{"formula": "Zn at the Σ5 (210)[001] symmetric tilt boundary in body-centred cubic Mo", "case": "1.13 solute atoms per nm²", "xc": "DFT-PBEsol", "remark": "the same calculation in r2SCAN missed its lab check", "energy change on moving the solute from its most stable bulk Mo site to the most stable segregation site (negative if bound) [eV]": -0.56}